First-principles data

Ta3Tc in contact with Al2O3 by r2SCAN (remark: a learned potential made the glass; this method failed a lab check: effective work function on HfO₂) -> effective workfunction Φ_eff 3.806 eV